r²SCAN+rVV10 with HSE06 band edges predicts that a Fm-3m CaSe(100)/P-3m1 Ba5Ta4O15(0001) junction has a VBO (film relative to the substrate) of 2.50 eV and a CBO (film relative to the substrate) of 0.998 eV.